Simulation summary

r2SCAN run on amorphous In-Zn oxide (In:Zn = 1:1), In atom (bonded to 6 O; 3.42 Å from the defect) at an O vacancy (charge 0; the missing O was bonded to 2 In and 1 Zn; nearest metals Zn at 1.7 Å, In at 1.7 Å, In at 2.1 Å, In at 3.2 Å and In at 3.4 Å) (remark: such values missed their lab check, which had only other elements; a learned potential made the glass) finished: quadrupole coupling C_Q of ¹¹⁵In = 180 MHz, field-gradient asymmetry η = 0.64
r2SCAN with semicore states run on amorphous InGaZnO_x (In/Ga/Zn molar ratio 10/1/1), In atom (bonded to 5 O at 2.04 to 2.18 Å), quenched sample no. 3, free of defects (remark: such values missed their lab check, which had only other elements; a learned potential made the glass) finished: quadrupole coupling C_Q of ¹¹⁵In = 253 MHz
HSE06 on r2SCAN geometries run on indium gallium oxide (amorphous, 3 In per 1 Ga), In atom (bonded to 5 O at 2.07 to 2.23 Å), quenched sample no. 4, free of defects (remark: such values missed their lab check, which had only other elements; a learned potential made the glass) finished: quadrupole coupling C_Q of ¹¹⁵In = 138 MHz
LAK on r2SCAN geometries run on amorphous In2O3, In atom (bonded to 4 O; to 5 O without the defect; 2.19 Å from the defect) at an O vacancy (charge +2; the missing O was bonded to 4 In; nearest metals In at 2.2 Å, In at 2.3 Å, In at 2.3 Å, In at 2.7 Å and In at 3.6 Å) (remark: such values missed their lab check, which had only other elements; a learned potential made the glass; includes a lasting rearrangement of the glass; the sign means little, as η is near 1) finished: quadrupole coupling C_Q of ¹¹⁵In = -190 MHz